DFT results

the aqueous equilibrium [Cu(C2HO4)(H2O)2] ⇌ [Cu(C2O4)(H2O)]⁻ + H2O + H⁺ (ligand, in any protonation state: oxalate) was studied in PBE0-D3(BJ)/SMD//B3LYP-D4 with 12 explicit outer waters (remark: the same calculation in ωB97M-V/SMD missed its lab check; the method's mean absolute error on like measurements is 2.2 log units), where its pK_a at 25 °C equals 0.7.
Within ωB97M-V/SMD//B3LYP-D4 with 12 explicit outer waters plus a DLPNO-CCSD(T) correction found without them, the loss of H⁺ from [IrCl(H2O)5]²⁺ to form [IrCl(OH)(H2O)4]⁺ in aqueous solution (remark: the same calculation in ωB97M-V/SMD missed its lab check; the method's mean absolute error on like measurements is 1.9 log units) is found to have a pK_a at 25 °C of 3.3.
the reaction [Zn(C$_{3}$H$_{2}$O$_{4}$)(H$_{2}$O)$_{4}$](aq) ⇌ [Zn(C$_{3}$H$_{2}$O$_{4}$)(OH)(H$_{2}$O)$_{3}$]⁻(aq) + H⁺(aq) (ligand, in any protonation state: malonate) was studied in ωB97M-V/SMD//B3LYP-D4 with no outer waters and a literature proton hydration energy (remark: this method missed its lab check; the method's mean absolute error on like measurements is 4.1 log units), where its pK_a at 25 °C equals 12.0 and its standard Gibbs energy of reaction (Δ$_{r}$G°) at 25 °C equals 68.7 kJ mol⁻¹.
the aqueous equilibrium [Ni(C5H7O2)(H2O)4]⁺ ⇌ [Ni(C5H7O2)(OH)(H2O)3] + H⁺ (ligand, in any protonation state: acetylacetonate) was studied in ωB97M-V/C-PCM//B3LYP-D4 with no outer waters and a literature proton hydration energy (remark: the same calculation in ωB97M-V/SMD missed its lab check), where its pK_a at 25 °C equals 12.5.